Calculated properties

r²SCAN+rVV10 run on (100) silicon with a 2×1 dimer reconstruction and every dimer atom singly Cl-terminated, etch step (*Si)2(*SiCl)SiCl + CF3(g) → (*Si)2SiCl(CF3) + *SiCl• (CF3• breaking the Si-Si dimer bond), simulation box with 1.18 nm² in-plane area (remark: so low a frequency is only rough) finished: lower bound on the imaginary frequency of the transition state = 193 cm-1
HSE06-D3(BJ)//r²SCAN+rVV10 run on HfF4 (-111), reaction Hf* + 4 F* + Ga(NMe2)3(g) → Hf vacancy + HfF3(NMe2)(g) + GaF(NMe2)2(g) at a top Hf atom (originally bonded to 6 F), periodic surface cell, 1.78 nm² in area (remark: r2SCAN+rVV10 missed its lab check on which materials etch) finished: ΔE_rxn per atom removed (overall reaction) = 3.15 eV
detailed balance with unit sticking on optB88-vdW//rev-vdW-DF2 run on C6H6_ads on iridium (100) (remark: the same calculation in rev-vdW-DF2 missed its lab check on binding energies) finished: log10(kd/s⁻¹) for desorption at 200 °C = -13.3, log10(kd/s⁻¹) for desorption at 300 °C = -8.0, log10(kd/s⁻¹) for desorption at 400 °C = -4.3
binary-encounter-Bethe (BEB) theory on Hartree-Fock orbitals with an ωB97M-V threshold run on gaseous BCl2(OiPr), name: dichloro(isopropoxy)borane (remark: this method missed its lab check) finished: maximum total electron-impact ionization cross section = 16.3 Å²
r²SCAN+rVV10//rev-vdW-DF2 run on Mo((CH3)3CN)2Cl2 adsorbed on Mo(110) precovered with 3.4 C2H5 per nm², slab area 1.75 × 10⁻¹⁴ cm² per cell (remark: the same calculation in rev-vdW-DF2 missed its lab check on clean surfaces; it may split as it lands) finished: chemisorption or physisorption energy (negative if bound) = -4.51 eV
HSE06 on r²SCAN+rVV10 geometries run on zb-Al0.75Sc0.25N:Zn,Zr with Zn on 4.17% and Zr on 4.17% of cation sites, relaxed lattice parameters and positions (zero stress), one Al32Sc12Zr2Zn2N48 SQS, no configurational averaging (remark: this method missed its lab check) finished: calculated energy gap (counting any defect levels) = 3.38 eV
r²SCAN molecular dynamics run on Co(0001) without adsorbates, recoil ejection of Co from the surface, E_recoil = 6.708 eV, directed along the outward normal, on the topmost Co (9 Co–Co bonds to the slab), A_cell = 0.63 nm², T = 0 K, single run finished: outward normal displacement of Co at t = 108.7 fs = 3.52 Å, outward normal displacement of Co at t = 140.84 fs = 4.05 Å, outward normal displacement of Co at t = 175.39 fs = 4.53 Å
DFT-HSE06 run on HZO (Pc), (La_Hf–W_Hf) defect complex, polar orthorhombic phase, Hf and Zr in alternate (001) planes, charge -2, spin 3/2, about C1 symmetry, nucleus: Zr with 7 O at 2.05 to 2.31 Å, 3.46 Å from the atom with the most spin (remark: not checked against measurements) finished: CQ(⁹¹Zr) = -21.5 MHz, ηQ = 0.68
DFT-HSE06 run on Zn4SeS3 (P-43m), P_i, atomically ordered alloy, each species in equilibrium with its pure elemental phase (remark: a lower state may be missing; not checked against measurements) finished: formation energy with the Fermi level at midgap = 3.53 eV, energetically most favorable charge state, Fermi level halfway between VBM and CBM = 0.00 e, ΔEf(q = +3) with the Fermi energy at the VBM = 1.40 eV, ΔEf(q = +1) with the Fermi energy at the VBM = 2.36 eV, ΔEf(q = 0) with the Fermi energy at the VBM = 3.53 eV, ΔEf(q = -1) with the Fermi energy at the VBM = 5.60 eV
rev-vdW-DF2 run on the reaction MoO2* → MoO* + O* on Si-terminated Mo3Si(110) precovered with 14.8 Si per nm², 1.35 nm² cell (remark: this method missed its lab check on clean surfaces' barriers; the layer has a lower arrangement that the search missed; the saddle has no imaginary mode on a rigid slab; the surface itself rearranges; a lower path, on which other bonds change too, may exist; the barrier may be too low, as DFT didn't follow the whole path) finished: transition-state energy relative to that on the clean surface, both referenced to the gas phase = -0.17 eV
RPBE run on Cl transport along the coincidence interface of Cu(111) with SiO2(0001) (α-quartz, O-terminated), 4:1 supercell match, relative rotation 0°, with the strain (2.8% and 2.8%) applied to SiO2 (remark: the same calculation in r2SCAN missed its lab check; an idealized interface) finished: relative stability of substitutional Cl (energy above the lowest-energy Cl state there) = 0.20 eV, energy of the Cl–vacancy pair on the Cu lattice sites above the Cl ground-state configuration there = 0.00 eV, interstitial or interstitialcy Cl defect energy, with the most stable Cl state there as zero = 0.44 eV
rev-vdW-DF2 run on SiH2Cl2 adsorbate on the clean (100) surface of nickel, coverage 1.04 per nm², reacted: split into SiH (on Ni), H (on Ni) and 2 × Cl (on Ni), 1 Si-H and 2 Si-Cl bonds opened (remark: the same calculation in r2SCAN+rVV10 missed its lab check; other products may be lower) finished: reactive adsorption energy from the gas (negative if exothermic) = -3.97 eV
r²SCAN+rVV10//rev-vdW-DF2 run on reaction Cu(CF2C(O)CHC(CF3)O)(cod)* → Cu(cod)* + CF2C(O)CHC(CF3)O* on Al/Cu-terminated η2-CuAl(001) (axes b < c < a), cod: 1,5-cyclooctadiene (remark: this method puts whole depositions too far uphill) finished: reaction energy at infinite separation of the adsorbed species = -0.86 eV
r²SCAN+rVV10 run on α-cristobalite SiO2(101) with a surface NH2 density of 4.9 nm⁻², etch step (*O)3SiF + HF(g) → (*O)2SiF2 + *OH (HF breaking the Si-O back bond, with a neighbouring group of the surface as the proton's relay), simulation box with 1.63 nm² in-plane area (remark: not checked against measurements; the surface is metastable, as it has a lower form) finished: ΔE_ads prior to reaction (< 0 when bound) = -0.68 eV, E(product) − E(separated reactants) = -0.39 eV, E(product) − E(separated reactants) at the best site found = -0.51 eV
DFT-r2SCAN run on aluminum arsenide (F-43m), Be_Al substitutional defect at a 30° Shockley partial with Al core, Burgers vector 1/6⟨112⟩, line along ⟨110⟩, glide plane (111), core structure: glide set, with its core atoms paired along the line, one defect per 16.1 Å of line (remark: this method missed its lab check in Si; includes the potential of a charged line, which depends on the cell) finished: Eb to the dislocation (Eb > 0 attractive), EF at midgap, q_core = +1, q_bulk = -1 = 0.68 eV, defect–dislocation binding energy for q = -1, positive for attraction = -0.12 eV
rev-vdW-DF2 on r²SCAN+rVV10 geometries run on one F atom on free-standing graphene with one O_4V_2 centre (a divacancy whose 4 rim atoms are O) (remark: r2SCAN+rVV10 missed the one such barrier measured; partly strain, at r2SCAN+rVV10's lattice constant) finished: saddle-point energy for passage through the sheet relative to the isolated atom = 0.94 eV, energy at the penetration saddle point, ½ F2 reference = 2.12 eV, relative energy of the penetration transition state, pristine-sheet adatom reference = 2.83 eV
binary-encounter-Bethe (BEB) theory on G0W0 levels//ωB97X-D3(BJ) run on gaseous BH(OMe)2, name: dimethoxyborane (remark: this method missed its lab check) finished: maximum total electron-impact ionization cross section = 11.3 Å²
HISS run on Si_C defect near the SiO2/4H-SiC(11-20) interface after nitridation of the SiO2, in 4H-SiC, 3.8 Å from interface 2, site coordinated by 4 Si (remark: one site in one model; shallow levels aren't counted) finished: stable charge state at the VBM of 4H-SiC = 2 e, stable charge state at the CBM of 4H-SiC = 0.00 e
DFT-r2SCAN run on zinc orthostannate (P4122), Na_Zn, Wyckoff 4a site, 6-fold coordinated by O, mean neighbour distance 2.12 Å finished: shortest Na–O bond length, q = 0 = 2.20 Å, Na displacement from the ideal lattice site, charge state 0 = 0.03 Å
r²SCAN on HSE06 geometries run on monoclinic hafnium oxide, (Sn_Hf–Li_i) defect complex, charge 0, spin 1/2, about C1 symmetry, nucleus: O with 2 Hf at 2.03 to 2.12 Å, 1 Sn at 2.18 Å and 1 Li at 2.21 Å, 2.18 Å from the atom with the most spin (remark: this charge is never the stable one) finished: ¹⁷O quadrupole coupling constant = -2.34 MHz, net spin within the atom's Voronoi cell = 0.076 electrons
DFT-r2SCAN run on As vacancy complexed with F near the interface of coherently strained In0.5Ga0.5As on InP(001), in the In0.5Ga0.5As, 0.8 Å away from interface 1 (remark: one site in one model; its depth differs with its charge; not checked against measurements) finished: Eb(F) at constant q = 0 (vs. free F atom, Eb > 0 means bound) = 5.40 eV, Eb vs. free F atom (EF = EV of In0.5Ga0.5As, positive when bound) = 4.95 eV, F binding energy Eb (free-atom reference, positive if bound, EF at In0.5Ga0.5As midgap) = 5.05 eV, fluorine binding energy referenced to the isolated atom in the n-type limit (Fermi energy at the CBM of In0.5Ga0.5As, positive if favorable) = 5.14 eV
binary-encounter-Bethe (BEB) theory on G0W0 levels//ωB97X-D3(BJ) run on gaseous Si(CH2SiMe3)Cl3, name: trichloro(trimethylsilylmethyl)silane (remark: not checked against measurements) finished: position of the maximum in the electron ionisation cross-section = 68 eV
LAK on r²SCAN geometries run on non-crystalline In-Zn oxide of metal composition In:Zn = 2:1, O atom (bonded to 4 In; 2.76 Å from the defect) at an O vacancy with one H 2.7 Å away (charge -1; as H on metal; the missing O was bonded to 3 In and 1 Zn; the metals nearest to the vacant site are In at 1.5 Å, In at 2.1 Å, Zn at 2.2 Å, In at 2.4 Å and In at 3.7 Å) (remark: such values missed their lab check; a learned potential made the glass; it may ionize in a larger cell; metals trap two of the electrons, and in HSE06 such forms are almost never as stable as charge +1) finished: nuclear quadrupole coupling constant C_Q of ¹⁷O = 1.81 MHz
G0W0@ωB97X-D3(BJ)//ωB97X-D3(BJ) run on gaseous SiF3(OAc), name: (acetato)trifluorosilane finished: binding energy of occupied level 1, counted from the highest, with levels of like energy grouped = 11.7 eV, binding energy of occupied level 2, counted from the highest, with levels of like energy grouped = 13.0 eV, binding energy of occupied level 3, counted from the highest, with levels of like energy grouped = 14.2 eV, binding energy of occupied level 4, counted from the highest, with levels of like energy grouped = 14.8 eV, binding energy of occupied level 5, counted from the highest, with levels of like energy grouped = 15.4 eV, binding energy of occupied level 6, counted from the highest, with levels of like energy grouped = 16.0 eV